DFT results

rhombohedral Sb [R-3m] (+2.25% shear strain between [0001] and [1-100]) was studied in PBEsol, where its lowest optical-branch frequency at the BZ center (negative for an imaginary mode) equals 82.00 1/cm.

Within PBEsol, the tantalum niobium carbide TaNbC2 [#187] (+1.6% biaxial strain in the (0001) plane) is found to have a lowest optical-branch frequency at the BZ center (negative for an imaginary mode) of 203.6 1/cm.

Within PET-MAD-S 1.6 (machine-learned potential), B1 scandium mononitride (+2.4% biaxial strain in the (001) plane, other dimensions held) is found to have a lowest optical-branch frequency at the BZ center (negative for an imaginary mode) of 295.0 1/cm.

tetragonal barium titanium oxide (+1.5% biaxial strain in the (001) plane, other dimensions held) was studied in rigid-ion Morse (force field) (remark: doubtful), where its lowest optical-branch frequency at the BZ center (negative for an imaginary mode) equals 182.5 1/cm.

Al2Ga2PAs3 [#115] (+0.5% biaxial strain in the (001) plane) was studied in PBEsol, where its lowest optical-branch frequency at the BZ center (negative for an imaginary mode) equals 69.94 1/cm.

Within Tersoff (force field), SiGe [#166] (+3% uniaxial strain along [11-20]) is found to have a lowest optical-branch frequency at the BZ center (negative for an imaginary mode) of 138.1 1/cm.

RbNbO3 [P4mm] was studied in PET-MAD-S 1.6 (machine-learned potential), where its lowest optical-branch frequency at the BZ center (negative for an imaginary mode) equals 110.4 1/cm.

CsSrF3 [Pm-3m] was studied in PBE, where its lowest optical-branch frequency at the BZ center (negative for an imaginary mode) equals 32.59 1/cm, its average high-frequency dielectric constant equals 2.200, its zero-frequency electronic refractive index (directional average) equals 1.483 and its birefringence n∥ − n⊥ relative to the optic axis equals 0.000.

HgS [P3221] was studied in PBE, where its lowest optical-branch frequency at the BZ center (negative for an imaginary mode) equals 33.89 1/cm.

anatase titania [#141] (-3% biaxial strain in the (100) plane, other dimensions held) was studied in GFN1-xTB (tight binding), where its lowest optical-branch frequency at the BZ center (negative for an imaginary mode) equals 13.66 1/cm.

NiAs-type rhodium monotelluride was studied in MACE-MPA-0 (machine-learned potential), where its lowest optical-branch frequency at the BZ center (negative for an imaginary mode) equals 56.40 1/cm.

AlBaSiH [#156] (-2.4% biaxial strain in the (0001) plane) was studied in PBE, where its lowest optical-branch frequency at the BZ center (negative for an imaginary mode) equals 139.2 1/cm.